Calculated properties

With LDA, we obtain for Ga2BAs3 [No. 44] (-3% (010) biaxial strain, out-of-plane dimension fixed) a strain energy per atom of 25.02 meV per atom and an average in-plane stress (tensile positive) of -7.556 GPa.